We ran r2SCAN on Sb on Al's site in alpha-Al2O3 [R-3c] (net spin 1 μB at charge -3 and 0 μB at charge -4, in a metastable form at charge -4) (remark: one charge is never the lowest (negative U); an unsure charge correction; one charge would lose its carrier to a band) and found that its ΔQ in the one-dimensional configuration coordinate diagram (-3/-4) is 2.76 amu^½ Å and its largest shift in atomic position between the relaxed -3 and -4 charge states is 0.22 Å. We ran r2SCAN+rVV10 on the P21/c monoclinic phase of Hf<sub>0.5</sub>Zr<sub>0.5</sub>O<sub>2</sub> with Ce dopants occupying 6.25% of cation sites (clamped to the polar phase's (111) plane at +3% biaxial strain, in its own lowest orientation, one quasi-random Hf15Zr15Ce2O64 cell) and found that its volume/cation is 34.49 Å^3 and its σ<sub>∥</sub> (mean in-plane stress, tensile positive) is 1.0 GPa. When a C dangling bond (backed by three Si) near the interface of SiO2 on the polar faces of 4H-SiC (0.8 Å into the 4H-SiC from interface 2, the C face, (000-1), of 4H-SiC against SiO2, total charge 0, reaction: C• + NH3 → C-NH2 + H) is calculated with r2SCAN + harmonic transition-state theory (remark: one path at one site in one model; only H's modes are counted; no tunnelling; not checked against measurements), the hydrogen-to-deuterium isotope effect on the forward reaction rate at 125 °C is 8.8, the hydrogen-to-deuterium isotope effect on the forward reaction rate at 400 °C is 3.4, the reverse H/D kinetic isotope effect at 125 °C is 1.2 and the reverse H/D kinetic isotope effect at 400 °C is 1.3. When a surface Co atom (bonded to 7 Si, and to Al of the adsorbate; 0.6 Å below the adsorbate-free surface's top heavy atom) beside intact adsorbed AlMe2(OiPr) on uncovered (111) face of CoSi<sub>2</sub> with a terminal silicon–cobalt–silicon trilayer (coverage 0.91 per nm²) is calculated with PBEsol ΔSCF on r2SCAN+rVV10 geometries (remark: its lab check passed, but had no case like this; its calibration, in a metal, may not carry over; at best metastable, as a reacted form is lower), the Co 2p3/2 core-level binding energy relative to E<sub>F</sub> (calibrated against one experimental peak) is 778.55 eV. When the aqueous cleavage of the Si-Cl bond of SiH(SiH3)2-Cl (a cluster model of silicon after a halogen's etch) by HF2⁻ (3 further explicit waters, etchant at 1 mol/L, associative path) is calculated with ωB97M-V/SMD//B3LYP-D4 (remark: this method missed its lab check; no saddle was found, so a constrained structure stands in for it), the G<sub>rel</sub> of the Si–F bond-forming, H-transfer transition state TS1 (25 °C, zero at separated reactants) is 27.5 kJ mol⁻¹ and the ΔG‡(TS2) with respect to the separated reactants for Si–Cl bond scission at 25 °C is 26.0 kJ mol⁻¹. We ran r2SCAN on a fluorine interstitial (F<sub>i</sub>) in cubic In<sub>2</sub>O<sub>3</sub> (charge -1, atom: In with 6 O at 2.15 to 2.32 Å and 1 F at 2.23 Å, 2.2 Å from the defect) and found that its ground-state Bader charge of In is 1.98 e and its shift in the QTAIM atomic charge of In from its value in the defect-free crystal is 0.05 e. We ran r2SCAN+rVV10 on the etch step (*O)SiF3 + CF2(g) → SiF3-CF2-*O (CF2 inserting into the Si-O back bond; once the site has reacted with 1 HF) on hydroxylated low-quartz SiO<sub>2</sub>(0001) with 9.7 geminal Si-OH per nm² (1.44 nm² cell) (remark: this method missed its lab check on barriers; a higher saddle may lie on the way) and found that its intrinsic activation energy (relative to the adsorbed reactant) is 1.26 eV, its E<sub>TS</sub> relative to the separated reactants is 0.84 eV and its barrier height for the reverse reaction is 1.57 eV. When the reaction [C6H6N]* + HfCl4 → Cl* + [C6H6N]HfCl3 at a full inhibitor layer of aniline (bound by aniline → C6H6N* + ½ H2; 4.5 per nm²) on bare TiN(100) (1.78 nm² cell, gas at 10 Pa) is calculated with transition-state theory on optB88-vdW//r2SCAN+rVV10 (remark: not checked against measurements; from a constrained structure, not a true saddle; the constraint may raise the top; with estimated vibrations), the log10 of the rate constant from the adsorbed state in s⁻¹ at 250 °C is -4.3. When one Cr atom on free-standing monolayer 1H-MoS2 with a vacancy of one Mo and all its six S neighbours is calculated with r2SCAN+rVV10 (remark: this method missed its lab check; the empty opening is metastable), the binding strength at the deepest site, measured from the isolated atom (positive if bound) is 5.13 eV, the most favourable site energy per Cr atom relative to bulk Cr is -1.38 eV and the ΔE at the most stable site, relative to an adatom on the defect-free sheet is -3.76 eV. When Mo(NH<sub>2</sub>)Br* → Mo(HBr)(NH)* on the Mo/N-terminated β-Mo<sub>2</sub>N(001) surface is calculated with optB88-vdW//rev-vdW-DF2 (remark: this method puts whole depositions too far uphill; the program warned about an electronic state), the energy change of the surface reaction, each species adsorbed on its own is 2.62 eV. When CNH* dissociation to CN* + H* on the RhAl(110) surface exposing both Al and Rh is calculated with rev-vdW-DF2 (remark: not checked against measurements), the energy change of the surface reaction, each species adsorbed on its own is -0.12 eV. We ran r2SCAN+rVV10 on the reaction HfI4 → HfI3* + I* at a full inhibitor layer of trimethoxy(propyl)silane (bound by Si(nPr)(OMe)3 → SiC6H15O3* + ½ H2; 1.9 per nm²), less one molecule per cell, on bare (0001) face of ruthenium (1.57 nm² cell) (remark: not checked against measurements) and found that its reaction energy to the adsorbed products, relative to the separated reactants is -5.09 eV.